ordered Al2CSe0.5S0.5 (space group I-4), B_C defect, site 2c at 0 0.5 0.25, in the growth that favours it most by r2SCAN with HSE06 band edges -> formation energy with the Fermi level at midgap 1.99 eV
rock salt potassium iodide, neutral v_I defect, net charge 0, unpaired electrons: 1 by HSE (remark: this method missed its lab check) -> defect formation energy (reference: ½ I2, isolated molecule) 3.84 eV